the surface reaction CHCCHCHCC(ads) + O(ads) → CCCHCHCC(ads) + OH(ads) on Mo(110) was studied in rev-vdW-DF2, where its transition-state C–H bond length for the bond being broken equals 1.54 Å, its transition-state H–O distance for the bond being formed equals 1.25 Å, its modulus of the imaginary harmonic frequency of the transition structure on a rigid slab equals 1588 cm⁻¹, its net Bader charge of the adsorbate at the transition state equals -3.27 e and its ZPE(TS) − ZPE(reactant state) equals -0.15 eV.

Within rev-vdW-DF2, the reaction Rh(C2H4)2(Cp)* → Rh(cyclo[CCHCHCHCH])(C2H4)2* + H* on Rh(111) precovered with 1.3 (Cp) per nm² (1.57 nm² cell) is found to have a transition-state C–H bond length for the bond being broken of 1.54 Å, a modulus of the imaginary harmonic frequency of the transition structure on a rigid slab of 711 cm⁻¹, a net Bader charge of the adsorbate at the transition state of -0.08 e and a ZPE(TS) − ZPE(reactant state) of -0.11 eV.

Within rev-vdW-DF2, the elementary step CH3CCH* → CH3CC* + H* on the Al-terminated (110) surface of γ-TiAl is found to have a transition-state C–H bond length for the bond being broken of 1.58 Å, a modulus of the imaginary harmonic frequency of the transition structure on a rigid slab of 844 cm⁻¹, a net Bader charge of the adsorbate at the transition state of -2.71 e and a ZPE(TS) − ZPE(reactant state) of -0.15 eV.

Within rev-vdW-DF2, the dissociation of adsorbed CH3OH into adsorbed CH2OH and adsorbed H on the Si-terminated (021) surface of C49-TiSi2 (indexed with a < c < b) is found to have a transition-state C–H bond length for the bond being broken of 1.63 Å, a modulus of the imaginary harmonic frequency of the transition structure on a rigid slab of 860 cm⁻¹, a net Bader charge of the adsorbate at the transition state of -0.76 e and a ZPE(TS) − ZPE(reactant state) of -0.18 eV.

conversion of surface-bound cyclo[CH(O)CHCH2CHCHCH] to cyclo[CH(O)CHCHCHCHCH] by O adatoms, with OH* as co-product, on Ir(111) was studied in rev-vdW-DF2, where its transition-state C–H bond length for the bond being broken equals 1.46 Å, its transition-state H–O distance for the bond being formed equals 1.15 Å, its modulus of the imaginary harmonic frequency of the transition structure on a rigid slab equals 1233 cm⁻¹, its net Bader charge of the adsorbate at the transition state equals -1.07 e and its ZPE(TS) − ZPE(reactant state) equals -0.18 eV.

Within rev-vdW-DF2, the surface reaction CCHCH2CCCH2CH2CO(ads) + O(ads) → CCHCHCCCH2CH2CO(ads) + OH(ads) on Ru(0001) is found to have a transition-state C–H bond length for the bond being broken of 1.46 Å, a transition-state H–O distance for the bond being formed of 1.19 Å, a modulus of the imaginary harmonic frequency of the transition structure on a rigid slab of 1468 cm⁻¹, a net Bader charge of the adsorbate at the transition state of -1.90 e and a ZPE(TS) − ZPE(reactant state) of -0.18 eV.

the decomposition of chemisorbed or physisorbed CH3C(CH2)N to surface-bound CH3C(CH)N and H on Al/Ni-terminated NiAl(110) was studied in rev-vdW-DF2, where its transition-state C–H bond length for the bond being broken equals 1.75 Å, its modulus of the imaginary harmonic frequency of the transition structure on a rigid slab equals 750 cm⁻¹, its net Bader charge of the adsorbate at the transition state equals -1.86 e and its ZPE(TS) − ZPE(reactant state) equals -0.15 eV.

the decomposition of chemisorbed or physisorbed C2H6 to surface-bound C2H5 and H on Al/Ir-terminated IrAl(110) was studied in rev-vdW-DF2, where its transition-state C–H bond length for the bond being broken equals 1.52 Å, its modulus of the imaginary harmonic frequency of the transition structure on a rigid slab equals 766 cm⁻¹, its net Bader charge of the adsorbate at the transition state equals -0.05 e and its ZPE(TS) − ZPE(reactant state) equals -0.10 eV.

CH3CC_ads → CH2CC_ads + H_ads on silicon-terminated CoSi2(111) was studied in rev-vdW-DF2, where its transition-state C–H bond length for the bond being broken equals 1.83 Å, its modulus of the imaginary harmonic frequency of the transition structure on a rigid slab equals 545 cm⁻¹, its net Bader charge of the adsorbate at the transition state equals -1.82 e and its ZPE(TS) − ZPE(reactant state) equals -0.18 eV.

the reaction cyclo[CH2CH2CH2CH2CH2]* → cyclo[CH2CH2CH2CH2CH]* + H* on Ru/Si-terminated CsCl-type RuSi(110) was studied in rev-vdW-DF2, where its transition-state C–H bond length for the bond being broken equals 1.77 Å, its modulus of the imaginary harmonic frequency of the transition structure on a rigid slab equals 492 cm⁻¹, its net Bader charge of the adsorbate at the transition state equals -0.16 e and its ZPE(TS) − ZPE(reactant state) equals -0.11 eV.

the reaction CH3C(O)N* + O* → CH2C(O)N* + OH* on Cu(111) was studied in rev-vdW-DF2, where its transition-state C–H bond length for the bond being broken equals 1.55 Å, its transition-state H–O distance for the bond being formed equals 1.12 Å, its modulus of the imaginary harmonic frequency of the transition structure on a rigid slab equals 741 cm⁻¹, its net Bader charge of the adsorbate at the transition state equals -1.81 e and its ZPE(TS) − ZPE(reactant state) equals -0.17 eV.

the reaction CH3CH(CH3)NCHCH3* → CH3CH(CH3)NCCH3* + H* on Ni/Si-terminated NiSi(111) was studied in rev-vdW-DF2, where its transition-state C–H bond length for the bond being broken equals 1.49 Å, its modulus of the imaginary harmonic frequency of the transition structure on a rigid slab equals 699 cm⁻¹, its net Bader charge of the adsorbate at the transition state equals -1.38 e and its ZPE(TS) − ZPE(reactant state) equals -0.16 eV.

CH3CH2CH2CH_ads → CH3CH2CH2C_ads + H_ads on aluminum-terminated Al3Ti(110) was studied in rev-vdW-DF2, where its transition-state C–H bond length for the bond being broken equals 1.63 Å, its modulus of the imaginary harmonic frequency of the transition structure on a rigid slab equals 775 cm⁻¹, its net Bader charge of the adsorbate at the transition state equals -2.08 e and its ZPE(TS) − ZPE(reactant state) equals -0.15 eV.

the elementary step CH3CCH* + * → CH3CC* + H* on Co(0001) was studied in rev-vdW-DF2, where its transition-state C–H bond length for the bond being broken equals 1.68 Å, its modulus of the imaginary harmonic frequency of the transition structure on a rigid slab equals 810 cm⁻¹, its net Bader charge of the adsorbate at the transition state equals -0.73 e and its ZPE(TS) − ZPE(reactant state) equals -0.14 eV.

the reaction iPr-dad* → CH3CH(CH2)NCHCHNCH(CH3)CH3* + H* on Ni-terminated δ-Ni2Si(100) (axes b < a < c) (iPr-dad: 1,4-diisopropyl-1,4-diazabutadiene) was studied in rev-vdW-DF2, where its transition-state C–H bond length for the bond being broken equals 1.66 Å, its modulus of the imaginary harmonic frequency of the transition structure on a rigid slab equals 637 cm⁻¹, its net Bader charge of the adsorbate at the transition state equals -1.08 e and its ZPE(TS) − ZPE(reactant state) equals -0.13 eV.

Within rev-vdW-DF2, the reaction Mo(C6H6)* → Mo(cyclo[CCHCHCHCHCH])* + H* on Si-terminated hexagonal MoSi2(10-11) is found to have a transition-state C–H bond length for the bond being broken of 1.92 Å, a modulus of the imaginary harmonic frequency of the transition structure on a rigid slab of 939 cm⁻¹, a net Bader charge of the adsorbate at the transition state of -0.24 e and a ZPE(TS) − ZPE(reactant state) of -0.22 eV.

the elementary step CHCHCCHC* + * → CCHCCHC* + H* on Ni(111) was studied in rev-vdW-DF2, where its transition-state C–H bond length for the bond being broken equals 1.80 Å, its modulus of the imaginary harmonic frequency of the transition structure on a rigid slab equals 719 cm⁻¹, its net Bader charge of the adsorbate at the transition state equals -1.10 e and its ZPE(TS) − ZPE(reactant state) equals -0.13 eV.